First-principles data

An In atom (bonded to 5 O; 3.96 Å from the defect) at an O vacancy (charge 0; the missing O was bonded to 2 In and 1 Ga; nearest metals Ga at 1.6 Å, In at 1.8 Å, In at 2.4 Å, Ga at 3.4 Å and In at 3.6 Å) in reduced-density amorphous InGaZnO₄ (ρ = 4.75 g cm⁻³) was studied in LAK on r²SCAN geometries (remark: such values missed their lab check, which had only other elements; a learned potential made the glass), where its quadrupole coupling constant C_Q of ¹¹⁵In equals 227 MHz.